Fe2Co in Fd-3m / HSE06 (remark: doubtful) / atomic volume 13 Å3/atom